{"compound": "Hf2Se3Te", "space_group": "P3m1", "system": "-2.25% uniaxial strain along [1-100], other dimensions held", "method": "rVV10", "lowest optical phonon at the zone centre (negative if imaginary) [cm⁻¹]": 21.45}